| Formula | Space group | System | Method | Remark | Highest optical phonon frequency at Γ [cm^-1] |
|---|---|---|---|---|---|
| VS | Pnma | +0.75% shear strain between [001] and [100] | GGA-PBEsol | without LO-TO splitting | 416 |
| Cs2Co4Se3S | Amm2 | - | r²SCAN | doubtful; without LO-TO splitting | 308 |
| Hf-V-Mo compound Hf2VMo2 | R-3m | - | r²SCAN | without LO-TO splitting | 218 |
| magnesium selenide MgSe | R3m | uniaxial strain ε = +2% along [1-100] | r²SCAN | without LO-TO splitting | 311 |